Computed values

Formula & System & Functional & Remark & Forward activation energy [eV] \\
\hline
an In dangling bond (backed by two P and one O) near the interface of Al2O3 on In-terminated InP(001) & 0.4 Å into the InP from interface 2, the lower cation-terminated (001) face of InP against Al2O3, total charge +1, reaction: In-H + H on an anion → bare In + H2 & HSE06 hybrid DFT & one path at one site in one model; not checked against measurements & 0.75 \\